DFT results

GaBP$_{2}$ in P$\bar{4}$m2, #115; PBEsol; shear modulus (Hill average) 83.97 GPa; Young's modulus (Hill average) 203.3 GPa; highest zone-centre vibration of the computed cell 675.3 cm⁻¹; Poisson's ratio (Hill average) 0.211; longitudinal speed of sound in a polycrystal 7.742 km/s; transverse speed of sound in a polycrystal 4.686 km/s